First-principles data

At the LAK on r2SCAN geometries level, an In atom (bonded to 5 O; 3.45 Å from the defect) at an O vacancy (charge +2; the missing O was bonded to 1 Ga and 3 Zn; nearest metals Zn at 2.1 Å, Zn at 2.6 Å, Zn at 2.7 Å, Ga at 2.9 Å and In at 3.5 Å) in amorphous InGaZnO4 (remark: such values missed their lab check, which had only other elements; a learned potential made the glass; the sign means little, as η is near 1) shows a ¹¹⁵In NQCC (C_Q) of -95 MHz.